Simulation summary

Q: What does r²SCAN with semicore states give for a Ga atom (bonded to 4 O at 1.81 to 1.98 Å) in amorphous In-Ga-Zn-O (In:Ga:Zn = 1:1:4) (non-defective cell, melt-quench realization 2) (remark: such values missed their lab check; a learned potential made the glass; the sign means little, as η is near 1)?
A: The ⁷¹Ga quadrupole coupling C_Q (eQV_zz/h) is -26.1 MHz.

Q: What does ωB97M(2)//PBE0-D3(BJ) give for the gas-phase reaction GeH3Me → GeH2 + CH4 (remark: not checked against measurements)?
A: The reaction enthalpy change, ΔH$_{rxn}$ (298 K) is 135.2 kJ mol⁻¹.

Task: estimate the LC-ωPBE-D3(BJ)/SMD//B3LYP-D4 result for aqueous-phase Hf–O bond breaking by the HF$_{2}$⁻ anion in hafnium silicate modeled by the Hf(OH)$_{3}$-OSi(OH)$_{3}$ cluster (plus 3 explicit H2O, etchant conc. 1 M, route beginning with attachment of the incoming group to the metal) (remark: this method missed its lab check; rough, as its top isn't a saddle; the metal has fewer neighbors than in many solids, so may react far more easily than its film; the metal may hold too few waters; ωB97M-V's barriers on metals are below measured ones; forms with a further bridge, which can be much lower, were left out).
Answer: overall free-energy barrier ΔG‡ (25 °C, largest climb from the reactants or any earlier minimum) 59.0 kJ mol⁻¹ and log10 of the Eyring rate constant per bond (s⁻¹) at 25 °C and 1 M etchant 2.5

Task: estimate the r²SCAN result for C diffusion along the coincidence interface of Rh(111) with Al-terminated α-Al2O3(0001) (3:1 surface unit cells, twist angle 30°, in-plane strain in Al$_{2}$O$_{3}$ of -2.2% and -2.2%) (remark: this method missed its lab check; an idealized interface; the cell's two interfaces act on each other across the thin layer).
Answer: interstitial C E$_{m}$ ∥ [$\bar{1}$01] 1.24 eV and interstitial C E$_{m}$ ∥ [1$\bar{2}$1] 1.24 eV

Q: What does RPBE//rev-vdW-DF2 give for the CH$_{2}$NH* → CH$_{2}$* + NH* step on the Ni/Si-terminated NiSi(010) slab (bulk axes ordered b < a < c) (remark: not checked against measurements)?
A: The reaction energy relative to isolated adsorbed species, without coadsorbate interactions is -0.52 eV.

Q: What does transition-state theory on optB88-vdW//r²SCAN+rVV10 give for the reaction O-H* + RuCp2 → O-Ru(C5H5)* + CpH (RuCp2 = bis(cyclopentadienyl)ruthenium) on amorphous WO$_{3}$ surface bearing 4.1 OH groups per square nanometer, a model of the native oxide on W metal (1.46 nm² supercell, gas pressure 10 Pa) (remark: r2SCAN+rVV10 missed its lab check on sticking probabilities; an approximate top, which may be no true saddle; one patch of a glass that a learned potential made; other bonds change too; with estimated vibrations)?
A: The log₁₀ of the net reaction rate per surface site (s⁻¹) at 150 °C, side reactions ignored is -0.2, the log₁₀ of the net reaction rate per surface site (s⁻¹) at 250 °C, side reactions ignored is -0.1, the log₁₀ of the net reaction rate per surface site (s⁻¹) at 350 °C, side reactions ignored is 0.0 and the log₁₀ of the net reaction rate per surface site (s⁻¹) at 450 °C, side reactions ignored is 0.0.

Task: estimate the PBEsol on HSE06 geometries result for the C-S pair (C$_{Si}$–S$_{Si}$) in Si (charge +1, spin 1/2, about C3v symmetry, nucleus: Si with 4 Si at 2.35 to 2.36 Å, 5.53 Å from the atom with the most spin, mean of 3 alike) (remark: sensitive to the k-mesh).
Answer: N↑ − N↓ in the atom's Voronoi cell 0.010 electrons

Q: What does RPBE give for off-center Co on Zr's site in ZrSi2 [Cmcm] (remark: not checked against measurements)?
A: The formation energy relative to the most stable Co site in the extreme Zr-rich limit, where a native defect has zero formation energy is 2.66 eV, the formation energy relative to the most stable Co site in the extreme Si-rich limit, where a native defect has zero formation energy is 0.00 eV and the formation energy relative to the most stable Co site, at the midpoint of the chemical potential range is 0.44 eV.

Task: estimate the scalar-relativistic LDA result for an isolated system of one neutral tellurium atom and one neutral tungsten atom (most stable electronic state found, E = 0 for the dissociated atoms) (remark: not checked against measurements; lacks spin-orbit coupling, which matters here).
Answer: interatomic potential at 1.1 Å 189.8 eV, interatomic potential at 1.2 Å 123.4 eV, interatomic potential at 1.3 Å 80.92 eV, interatomic potential at 1.4 Å 53.46 eV, interatomic potential at 1.5 Å 34.20 eV and interatomic potential at 1.6 Å 20.40 eV

Task: estimate the r²SCAN result for an O atom (bonded to 1 In, 2 Ga and 1 Zn; 3.69 Å from the defect) at an O vacancy holding one H (charge +1; as H on metal; the missing O was bonded to 1 In and 2 Ga; nearest metals Ga at 1.7 Å, In at 2.2 Å, Ga at 2.5 Å, Zn at 3.0 Å and Ga at 3.5 Å) in low-density amorphous InGaZnO$_{4}$ (5.53 g/cm³) (remark: such values missed their lab check; a learned potential made the glass).
Answer: ¹⁷O quadrupole coupling C_Q (eQV_zz/h) 2.37 MHz and quadrupolar asymmetry parameter η$_{Q}$ 0.44

Q: What does LAK on r²SCAN geometries give for an O atom (bonded to 1 In and 2 Zn at 1.92 to 2.04 Å) in amorphous In-Ga-Zn-O (In:Ga:Zn = 5:1:6) (non-defective cell, melt-quench realization 1) (remark: such values missed their lab check; a learned potential made the glass; the sign means little, as η is near 1)?
A: The ¹⁷O quadrupole coupling C_Q (eQV_zz/h) is -2.17 MHz.

Q: What does r²SCAN+rVV10 give for the etch step CH3F(g) → CH3 (on 1 Si) + F (on 1 Si) (CH3F breaking its C-F bond) on bare 4H-SiC(11-20) (1.07 nm² surface cell) (remark: not checked against measurements; a lower path may exist; a spin crossing wasn't calculated)?
A: The E(TS) − E(adsorbed state) is 0.63 eV and the transition-state energy relative to the separated reactants is -0.17 eV.